Computed values

PBEsol on HSE06 geometries run on monoclinic HfO2 in P21/c, vanadium-for-hafnium substitution, charge 0, spin 1/2, about C1 symmetry, nucleus: V with 7 O at 1.84 to 2.34 Å, part of the defect and with the most spin (remark: not checked against measurements) finished: quadrupole coupling eQVzz/h of ⁵¹V = 9.50 MHz
r2SCAN on HSE06 geometries run on diamond-cubic Ge in Fd-3m, vanadium in an interstitial position, at the measured lattice, charge +2, spin 3/2, about Td symmetry, nucleus: V with 10 Ge at 2.58 to 2.86 Å, part of the defect and with the most spin (remark: not checked against measurements) finished: quadrupole coupling eQVzz/h of ⁵¹V = 0.00 MHz
DD-PBE0 on HSE06 geometries run on α-Al2O3 in R-3c, vanadium-for-aluminum substitution, charge +1, spin 1/2, about C1 symmetry, nucleus: V with 6 O at 1.80 to 2.00 Å, part of the defect and with the most spin (remark: not checked against measurements) finished: quadrupole coupling eQVzz/h of ⁵¹V = -9.33 MHz
r2SCAN on HSE06 geometries run on diamond cubic Si in Fd-3m, defect pair of vanadium in an interstitial position and substitutional gold, charge 0, spin 1, about C3v symmetry, nucleus: V with 9 Si at 2.46 to 2.75 Å and 1 Au at 2.58 Å, part of the defect and with the most spin (remark: not checked against measurements) finished: quadrupole coupling eQVzz/h of ⁵¹V = -0.44 MHz
DD-PBE0 on HSE06 geometries run on 4H-SiC, defect pair of the carbon self-interstitial and a vanadium-for-silicon substitution, 4H polytype, charge 0, spin 1/2, on the quasi-cubic site of Si, about Cs symmetry, nucleus: V with 5 C at 1.87 to 2.04 Å, part of the defect and with the most spin (remark: not checked against measurements) finished: quadrupole coupling eQVzz/h of ⁵¹V = 7.64 MHz